| compound | symmetry | theory | calculated energy gap [eV] |
|---|---|---|---|
| Sr2Co2O5 | P1 | HSE06 | 1.68 |
| orthorhombic Tl2HgCl3F | Immm | HSE06 | 2.60 |
| monoclinic HgTcF6 | C2/m | HSE06 | 3.35 |
| trigonal SrCaIrO6 | P-31c | HSE06 | 0.00 |